Calculated properties

When the surface reaction MoO2I2(ads) + H(ads) → MoO2I(ads) + HI(ads) on Mo(110) is calculated with RPBE//rev-vdW-DF2 (remark: no saddle, and the path may rise further), the top of the proposed energy profile, referenced to the individually adsorbed reactants is 2.20 eV.
When the surface step RhCl(CO)2* + H* → Rh(CO)2* + HCl* on an Rh(111) slab carrying 11.9 preadsorbed H atoms per nm² (periodic surface cell of 1.01 square nanometres) is calculated with r2SCAN+rVV10//rev-vdW-DF2 (remark: the same calculation in rev-vdW-DF2 missed its lab check on clean surfaces' barriers; no saddle was found on the path; the slab's lower magnetic state isn't used), the top of the proposed energy profile, referenced to the individually adsorbed reactants is 1.66 eV.